Calculated properties

monoclinic AsP₅ (#8)
functional: r2SCAN-L
remark: doubtful: it includes the strain energy of another functional's geometry
formation energy: 0.0 eV/atom